Computed values

Task: estimate the r2SCAN+rVV10 result for a wurtzite-type Ga0.67Sc0.33N(0001) capacitor with Al-terminated IrAl(001) electrodes at zero bias (8 cation layers, ordered alloy with the minority cation in zigzag chains, CsCl-structure IrAl electrodes strained to the film's in-plane lattice, abrupt interfaces, single domain, layer 1 at the interface the polarization points away from) (remark: not checked against measurements).
Answer: density of states at the Fermi level in cation plane 1 0.057 per eV per cation, density of states at the Fermi level in cation plane 2 0.0033 per eV per cation, density of states at the Fermi level in cation plane 3 0.0010 per eV per cation, density of states at the Fermi level in cation plane 4 0.00020 per eV per cation, density of states at the Fermi level in cation plane 5 0.00014 per eV per cation and density of states at the Fermi level in cation plane 6 0.0011 per eV per cation

Q: What does r2SCAN+rVV10 give for a shorted capacitor of polar (Pca21) Hf0.5Zr0.5O2 (111) between Ir(111) electrodes (6 cation planes thick, ordered alloy, fcc Ir strained to fit the film, abrupt single-domain model, polarization counted from cubic fluorite, with 1/2 O added and 1/2 H added for each outermost cation at its top interface, polarized away from the top interface, planes counted from the interface that the polarization points away from) (remark: not checked against measurements)?
A: The density of states at the Fermi level in cation plane 1 is 0.015 per eV per cation, the density of states at the Fermi level in cation plane 2 is 0.00072 per eV per cation, the density of states at the Fermi level in cation plane 3 is 5.1e-05 per eV per cation, the density of states at the Fermi level in cation plane 4 is 0.00015 per eV per cation, the density of states at the Fermi level in cation plane 5 is 0.0033 per eV per cation and the density of states at the Fermi level in cation plane 6 is 0.059 per eV per cation.

Task: estimate the r2SCAN+rVV10 result for a zero-bias MIM junction of FE ZrO2(111) (Pca2_1) with Ru(0001) on both sides (6 cation planes thick, hcp Ru strained to fit the film, abrupt single-domain model, polarization counted from cubic fluorite, with 1/2 N added for each outermost cation at its top interface, polarized toward the top interface, planes counted from the interface that the polarization points away from) (remark: not checked against measurements).
Answer: density of states at the Fermi level in cation plane 1 0.081 per eV per cation, density of states at the Fermi level in cation plane 2 0.0044 per eV per cation, density of states at the Fermi level in cation plane 3 0.00023 per eV per cation, density of states at the Fermi level in cation plane 4 0.00017 per eV per cation, density of states at the Fermi level in cation plane 5 0.0031 per eV per cation and density of states at the Fermi level in cation plane 6 0.061 per eV per cation

Q: What does r2SCAN+rVV10 give for a parallel-plate capacitor of wurtzite-type Al0.67Sc0.33N(0001) with both Pt(111) plates grounded (8 cation planes thick, ordered alloy with zigzag chains of the rarer cation, fcc Pt strained to fit the film, abrupt single-domain model, with W in place of the metal of the electrode's first plane at its top interface, polarized away from the top interface, planes counted from the interface that the polarization points away from) (remark: not checked against measurements)?
A: The density of states at the Fermi level in cation plane 1 is 0.034 per eV per cation, the density of states at the Fermi level in cation plane 2 is 0.0034 per eV per cation, the density of states at the Fermi level in cation plane 3 is 0.00042 per eV per cation, the density of states at the Fermi level in cation plane 4 is 4.6e-05 per eV per cation, the density of states at the Fermi level in cation plane 5 is 0.00024 per eV per cation and the density of states at the Fermi level in cation plane 6 is 0.00053 per eV per cation.